Simulation summary

Compound  System  Functional  Remark  E_B(Rh 3d5/2) (E_F = 0, calibrated to one experimental line) [eV]  Rh 3d5/2 CLS relative to the substrate component [eV]
clean (111) surface of rhodium  surface Rh atom (bonded to 9 Rh, and to C and Al of the adsorbate; 0.2 Å above the adsorbate-free surface's top heavy atom) beside intact adsorbed AlMeCl2, coverage 1.01 per nm²  RPBE ΔSCF on r2SCAN+rVV10 geometries  its lab check passed, but had no case like this  307.16  -0.06